Computed values

According to BEEF-vdW, PbAuNi2 (space group Fm-3m, #225) has an elastic stiffness coefficient c44 of 43.16 GPa and a Voigt-Reuss-Hill Poisson ratio ν_VRH of 0.393. At the DFT (r2SCAN) level, WTa2B4 (space group Immm, #71) shows a calculated density of 13.83 g/cm³, a mean NN distance of 2.044 Å, a cell parameter a of 3.119 Å, a unit cell dimension b of 3.259 Å, a lattice constant c of 13.91 Å and a W-site bond length averaged over the 12 nearest neighbours of 2.437 Å. At the MACE-MPA-0 (machine-learned potential) level, GaCo2Nb (space group I4/mmm, #139) shows a largest normal-mode wavenumber at the simulation cell's Brillouin-zone center of 242.8 cm^-1. According to PET-MAD-S 1.6 (machine-learned potential), PbLi4Sb2 (space group R-3m, #166) has a formation enthalpy of -0.6 eV/atom. At the DFT-PBEsol level, Cu3Ag2Ir (space group P2/m, #10) shows a lowest zone-center optical phonon frequency (negative if imaginary) of 59.38 cm^-1. According to CAM-B3LYP, antiperovskite SnCa3O (space group Pm-3m, #221) has a computed VBM–CBM gap of 2.6 eV. At the optB88-vdW level, Nb3TaP3N (space group Cm, #8) shows a N(E) within ~0.4 eV of E_F of 0.232 states/eV per atom. At the PET-OMAD-S (machine-learned potential) level, YSr3Si4 (space group Cm, #8) shows an incompressibility of 51 GPa. According to DFT-PBEsol, CdZn3Se2Te2 (space group Cm) has a conduction-band effective mass of 0.08 m0. According to DFT (r2SCAN), GaTiSc2O (space group P4/mmm, #123) has a calculated density of 4.764 g/cm³, a mean NN distance of 2.281 Å, a cell parameter a of 4.402 Å, a lattice constant c of 4.020 Å and a Ga-site bond length averaged over the 12 nearest neighbours of 3.025 Å. At the DFT-PBEsol level, Bi2Li2Rb3K (space group Pm, #6) shows a conduction-band effective mass of 0.10 m0. At the BLYP level, AgPt7 (space group Fm-3m, #225) (remark: doubtful: it includes the strain energy of another functional's geometry) shows a formation enthalpy of 0.1 eV/atom. According to DFT (r2SCAN), ZrMgO3 (space group R32, #155) (remark: without LO-TO splitting) has a top zone-centre optical mode of 743 cm^-1. At the MS0 level, CsInCl3 (space group R-3) shows a formation enthalpy of -1.6 eV/atom. According to DFT (r2SCAN), BAl4As4Sb (space group Imm2, #44) has a formation enthalpy of -0.3 eV/atom. At the DFT-PBEsol level, GaMg2Si (space group Amm2, #38) (-0.75% uniaxial strain along [100]) shows a lowest zone-center optical phonon frequency (negative if imaginary) of 122.2 cm^-1.